Simulation summary

Rh5IrMo2 (Amm2) | GGA-PBEsol | density of states within about 0.4 eV of the Fermi level 0.764 states/eV per atom
Hf5Te8 (C2/m), neutral B interstitial, 26-atom cell | r²SCAN | density of states within about 0.4 eV of the Fermi level 0.431 states/eV per atom
Rh6LaGe4 (P-6m2) | r²SCAN | density of states within about 0.4 eV of the Fermi level 0.388 states/eV per atom
eta-carbide-type Cu3Ti3O, Ag at the Cu position (Ag_Cu) (6-fold site), 1 in 12 | GGA-PBEsol | density of states within about 0.4 eV of the Fermi level 0.868 states/eV per atom
Mg2Sr6N (Fm-3m), neutral Sr on the Mg site (Sr_Mg), 36-atom cell | r²SCAN | density of states within about 0.4 eV of the Fermi level 0.890 states/eV per atom
GaRh6V (P4/mmm) | AM05 | density of states within about 0.4 eV of the Fermi level 0.932 states/eV per atom
BiAuOS (Cmme) | r²SCAN | density of states within about 0.4 eV of the Fermi level 0.043 states/eV per atom
Ba4Cu4Co2O4SeS3 (Amm2) | GGA-PBEsol | density of states within about 0.4 eV of the Fermi level 0.459 states/eV per atom | spin polarisation near the Fermi level -51.35 % | largest spin moment on one atom 1.692 μB | energy of mixing from Ba2Cu2CoO2S2 and Ba2Cu2CoO2Se2 in the I4/mmm structure 1.798 meV/atom
WTaS3Te (P1), neutral Te on the Ta site (Te_Ta) (6-fold site), 24-atom cell | r2SCAN+rVV10 | density of states within about 0.4 eV of the Fermi level 0.360 states/eV per atom
AlCuZr (Imma) | r²SCAN | density of states within about 0.4 eV of the Fermi level 0.913 states/eV per atom
Ni2HfSi2 (I4/mmm), Li at the Ni position (Li_Ni), 1 in 10 | HISS | density of states within about 0.4 eV of the Fermi level 0.297 states/eV per atom
AlZn3Sr2 (P-6m2) | BLYP | density of states within about 0.4 eV of the Fermi level 0.675 states/eV per atom
Zn3Pd2Sr2 (C2/m) | r2SCAN+D3(BJ) | density of states within about 0.4 eV of the Fermi level 0.407 states/eV per atom
Sn2Zn2Ca (P4/nmm), neutral Zn on the Sn site (Zn_Sn) (4-fold site), 30-atom cell | GGA-PBEsol | density of states within about 0.4 eV of the Fermi level 0.254 states/eV per atom
AgTi4C3 (P63/mmc), B at the C position (B_C) (site 2 of 2), 5.56% B | HSE06 | density of states within about 0.4 eV of the Fermi level 0.330 states/eV per atom
Al2Co (P4/mmm), Cd at the Al position (Cd_Al), 1 in 16 | WC | density of states within about 0.4 eV of the Fermi level 0.445 states/eV per atom